| crystal | symmetry | experiment | theory | enthalpy of formation [eV/atom] |
|---|---|---|---|---|
| hexagonal Hf$_{3}$Al$_{3}$C$_{5}$ (hafnium aluminum carbide) | P6$_{3}$/mmc | - | DFT-r2SCAN | -0.71 |
| rhombohedral SnSb$_{3}$ (tin antimonide) | R-3m | - | DFT-r2SCAN | 0.04 |
| CaCu5-type Co$_{5}$Y | - | - | DFT-r2SCAN | -0.07 |
| orthorhombic ScTi$_{3}$N$_{4}$ (scandium titanium nitride) | Cmmm | - | DFT-r2SCAN | -1.99 |
| monoclinic lead(II) arsenate | C2/c | Pb3(AsO4)2 (P21/c): formation enthalpy = -1780.2 kJ/mol (298 K) | DFT-HSE06 | -1.33 |
| tetragonal ordered AgIn$_{0.5}$Ga$_{0.5}$Te$_{2}$ | I-4 | - | HSE06+D3 | -0.30 |
| trigonal Ga$_{3}$SiCN$_{3}$ | P3m1 | - | r2SCAN+rVV10 | -0.62 |
| Ti3CrAl2 | Cmmm | - | DFT-r2SCAN | -0.29 |
| cubic Zn$_{4}$OS$_{3}$ | P-43m | - | DFT-r2SCAN | -1.07 |
| tetragonal Fe$_{6}$AlGe (iron aluminum germanide) | P4/mmm | - | DFT-r2SCAN | -0.10 |
| rhombohedral NaCa$_{3}$IrO$_{6}$ (sodium calcium iridium oxide) | R-3c | - | DFT-r2SCAN | -2.36 |
| tetragonal intermetallic Sc$_{4}$Mg$_{5}$ | I4/mmm | - | DFT-r2SCAN | -0.03 |
| trigonal La$_{2}$PI$_{2}$ | P-3m1 | - | rev-vdW-DF2 | -1.63 |
| monoclinic titanium(IV) carbonate | P2$_{1}$/c | - | DFT-r2SCAN | -1.97 |
| LiCaNi2P2 | P-3m1, trigonal | - | r2SCAN+rVV10 | -0.87 |
| KAsO3 | P212121 | - | HSE06+D3 | -1.61 |